Computed values

1. Ba5ZnIn2 (space group Pbam), (010) surface, 14.1 Å film: r²SCAN+SOC work function φ 2.03 eV
2. Ga3AlAs3Sb (space group R3m), (11-20) surface, 8.2 Å film: DFT (PBEsol) surface formation energy 0.62 J/m²
3. NaC (space group Immm), (010) surface plane, film thickness 16.2 Å: DFT (PBEsol) ionization potential (IP) 5.20 eV
4. LaAg2Zn (space group R-3m), (11-20) surface, 6.9 Å film: HSE06 hybrid DFT calculated Eg 0.00 eV
5. Y3ScC2Se2 (space group P3m1), (11-20) surface plane, film thickness 5.5 Å: HSE06 hybrid DFT calculated smallest direct gap 1.006 eV
6. FeNi5 (space group P4/mmm), (110) surface, 10.4 Å film: SOGGA work function φ 4.85 eV
7. ordered InP0.5Sb0.5 (space group P3m1), neutral In-on-P antisite defect (InP) (site 2 of 3), pure-element reservoirs, 36-atom supercell: r²SCAN+D3(BJ) (remark: doubtful: it includes the strain energy of another functional's geometry) formation energy E_f 1.84 eV
8. TiTaAlN (space group P-6m2), neutral Ti-on-Ta antisite, 32-atom cell: r2SCAN meta-GGA DOS near EF (about ±0.4 eV) 0.402 states/eV per atom